α-cristobalite SiO2(101) with 4.9 single silanols per nm², reaction O-H* + Si2H6 → O-SiH2(SiH3)* + H2 (first ligand exchange), 1.63 nm² cell
functional: HSE06-D3(BJ)//r²SCAN+rVV10
vacuum-referenced LUMO level of the slab after the step and desorption of any gaseous product: -1.32 eV

reaction Mo((CH3)3CN)(N(CH3)2)* → Mo((CH3)3CN)* + N(CH3)2* on Mo(111)
functional: rev-vdW-DF2
Mo-N bond length in the transition state (breaking bond): 3.83 Å
absolute value of the transition-state imaginary frequency, frozen slab: 48 1/cm
net adsorbate charge at the transition state from Bader analysis: -1.18 e
zero-point energy contribution to the forward activation barrier: -0.03 eV